Computed values

We ran PET-OMat-S (machine-learned potential) on Mn3CrRu4 [Im-3m] and found that its longitudinal acoustic velocity (polycrystalline average) is 5.999 km s⁻¹, its isotropic aggregate VS is 3.139 km s⁻¹ and its Debye temperature from elastic wave velocities is 440.7 K.